1. monoclinic As3 P1 Si2 Zn2 (space group C2), at 600 K: r2SCAN meta-GGA wavenumber below which vibrational modes carry 50% of the heat current 48 1/cm, wavenumber below which vibrational modes carry 90% of the heat current 96 1/cm
2. triclinic Cr1 F8 In2 Ti1 (space group P-1), at 300 K: r2SCAN+U+rVV10 wavenumber below which vibrational modes carry 50% of the heat current 160 1/cm, wavenumber below which vibrational modes carry 90% of the heat current 397 1/cm
3. 1T-SiTe2 (space group P-3m1), at 300 K: r2SCAN+rVV10 wavenumber below which vibrational modes carry 50% of the heat current 49 1/cm, wavenumber below which vibrational modes carry 90% of the heat current 92 1/cm
4. CaMg(PO4)F (space group C2/c), at 300 K: r2SCAN meta-GGA wavenumber below which vibrational modes carry 50% of the heat current 137 1/cm, wavenumber below which vibrational modes carry 90% of the heat current 448 1/cm
5. hexagonal Ba2 Mn2 O1 Sb2 (space group P6₃/mmc), at 300 K: r2SCAN+rVV10 wavenumber below which vibrational modes carry 50% of the heat current 53 1/cm, wavenumber below which vibrational modes carry 90% of the heat current 93 1/cm
6. monoclinic Co1 O6 P2 (space group C2/c), at 600 K: r2SCAN+U wavenumber below which vibrational modes carry 50% of the heat current 101 1/cm, wavenumber below which vibrational modes carry 90% of the heat current 705 1/cm
7. orthorhombic Ca2 N3 Nb1 (space group Cmc2₁), at 600 K: r2SCAN meta-GGA wavenumber below which vibrational modes carry 50% of the heat current 78 1/cm, wavenumber below which vibrational modes carry 90% of the heat current 207 1/cm
8. monoclinic F1 Mn1 O1 (space group C2/m), at 600 K: r2SCAN+U wavenumber below which vibrational modes carry 50% of the heat current 112 1/cm, wavenumber below which vibrational modes carry 90% of the heat current 351 1/cm
9. monoclinic F1 Ho1 O3 Se1 (space group P2₁/c), at 300 K: r2SCAN meta-GGA wavenumber below which vibrational modes carry 50% of the heat current 50 1/cm, wavenumber below which vibrational modes carry 90% of the heat current 146 1/cm
10. orthorhombic Cr1 Fe1 Mg1 O4 (space group Imma), at 300 K: r2SCAN+U wavenumber below which vibrational modes carry 50% of the heat current 83 1/cm, wavenumber below which vibrational modes carry 90% of the heat current 182 1/cm
11. monoclinic Ca1 O2 (space group C2/c), at 300 K: r2SCAN meta-GGA wavenumber below which vibrational modes carry 50% of the heat current 144 1/cm, wavenumber below which vibrational modes carry 90% of the heat current 261 1/cm
12. cubic Ir2 Se4 Zn1 (space group Fd-3m), at 300 K: r2SCAN meta-GGA wavenumber below which vibrational modes carry 50% of the heat current 46 1/cm, wavenumber below which vibrational modes carry 90% of the heat current 89 1/cm
13. rhombohedral Cr1 La3 Mn3 O12 Sr1 (space group R3), at 300 K: r2SCAN+U wavenumber below which vibrational modes carry 50% of the heat current 84 1/cm, wavenumber below which vibrational modes carry 90% of the heat current 372 1/cm
14. Ag4Ni3Sb2O10 (space group C2/m), at 600 K: r2SCAN+U wavenumber below which vibrational modes carry 50% of the heat current 48 1/cm, wavenumber below which vibrational modes carry 90% of the heat current 198 1/cm
15. GdRuO4 (space group P-1), at 600 K: r2SCAN meta-GGA wavenumber below which vibrational modes carry 50% of the heat current 58 1/cm, wavenumber below which vibrational modes carry 90% of the heat current 227 1/cm
16. rhombohedral F6 Mn1 Pt1 (space group R-3), at 600 K: r2SCAN+U wavenumber below which vibrational modes carry 50% of the heat current 50 1/cm, wavenumber below which vibrational modes carry 90% of the heat current 140 1/cm
17. Zn2Fe3CrO8 (space group R-3m), at 600 K: r2SCAN+U wavenumber below which vibrational modes carry 50% of the heat current 64 1/cm, wavenumber below which vibrational modes carry 90% of the heat current 180 1/cm
18. rhombohedral C2 Ca1 O6 V1 (space group R-3), at 300 K: r2SCAN+U wavenumber below which vibrational modes carry 50% of the heat current 84 1/cm, wavenumber below which vibrational modes carry 90% of the heat current 202 1/cm
19. tetragonal Ba1 Se3 (space group P-42₁m), at 300 K: r2SCAN+rVV10 wavenumber below which vibrational modes carry 50% of the heat current 37 1/cm, wavenumber below which vibrational modes carry 90% of the heat current 84 1/cm
20. LaSeCl (space group Pnma), at 300 K: r2SCAN+rVV10 wavenumber below which vibrational modes carry 50% of the heat current 54 1/cm, wavenumber below which vibrational modes carry 90% of the heat current 120 1/cm
21. monoclinic Cu1 S1 Sc1 Se1 (space group C2/m), at 300 K: r2SCAN meta-GGA wavenumber below which vibrational modes carry 50% of the heat current 40 1/cm, wavenumber below which vibrational modes carry 90% of the heat current 102 1/cm
22. Ba4CaTe5 (space group R-3m), at 300 K: r2SCAN+rVV10 wavenumber below which vibrational modes carry 50% of the heat current 48 1/cm, wavenumber below which vibrational modes carry 90% of the heat current 86 1/cm
23. monoclinic Br1 Cd1 S2 Sb1 (space group C2/m), at 300 K: r2SCAN+rVV10 wavenumber below which vibrational modes carry 50% of the heat current 37 1/cm, wavenumber below which vibrational modes carry 90% of the heat current 139 1/cm
24. CrMoSe4 (space group P-6m2), at 300 K: r2SCAN+rVV10 wavenumber below which vibrational modes carry 50% of the heat current 65 1/cm, wavenumber below which vibrational modes carry 90% of the heat current 118 1/cm
25. FeB4O7 (space group P21/m), at 300 K: r2SCAN+U wavenumber below which vibrational modes carry 50% of the heat current 115 1/cm, wavenumber below which vibrational modes carry 90% of the heat current 469 1/cm
26. CsEr6CI12 (space group R-3), at 600 K: r2SCAN+rVV10 wavenumber below which vibrational modes carry 50% of the heat current 19 1/cm, wavenumber below which vibrational modes carry 90% of the heat current 58 1/cm
27. triclinic Cr1 F2 Mg1 O8 P2 V1 (space group P-1), at 300 K: r2SCAN+U wavenumber below which vibrational modes carry 50% of the heat current 100 1/cm, wavenumber below which vibrational modes carry 90% of the heat current 253 1/cm
28. orthorhombic K2 Ni1 P2 (space group Cmcm), at 300 K: r2SCAN meta-GGA wavenumber below which vibrational modes carry 50% of the heat current 50 1/cm, wavenumber below which vibrational modes carry 90% of the heat current 110 1/cm
29. cubic Rh3 S4 V1 (space group P-43m), at 300 K: r2SCAN meta-GGA wavenumber below which vibrational modes carry 50% of the heat current 33 1/cm, wavenumber below which vibrational modes carry 90% of the heat current 128 1/cm
30. orthorhombic Al1 Mg2 N4 Ta1 (space group Pmn2₁), at 600 K: r2SCAN meta-GGA wavenumber below which vibrational modes carry 50% of the heat current 69 1/cm, wavenumber below which vibrational modes carry 90% of the heat current 234 1/cm
31. CaAg2O4 (space group I41/a), at 300 K: r2SCAN meta-GGA wavenumber below which vibrational modes carry 50% of the heat current 64 1/cm, wavenumber below which vibrational modes carry 90% of the heat current 147 1/cm
32. hexagonal H3 N1 Na1 O3 P1 (space group P6₃), at 300 K: r2SCAN meta-GGA wavenumber below which vibrational modes carry 50% of the heat current 85 1/cm, wavenumber below which vibrational modes carry 90% of the heat current 160 1/cm